{"formula": "gallium(III) nitride (GaN)", "case": "Ni in an interstitial position (Ni_{i}), neutral", "xc": "DFT (PBEsol)", "interatomic distance from Ni to each of its 2 nearest N among the neighbours of Ni and of its original site [Å]": 1.89, "minimum nickel–gallium separation within the combined coordination environment of Ni and its starting site [Å]": 2.10, "interatomic distance from Ni to its 3rd nearest N among the neighbours of Ni and of its original site [Å]": 2.17, "d(Ni–Ga) for the 2nd–3rd closest Ga neighboring Ni or its starting site [Å]": 2.30, "length of the 4th to 5th shortest Ni···Ga contacts among Ga atoms neighboring Ni or its site before relaxation [Å]": 2.45}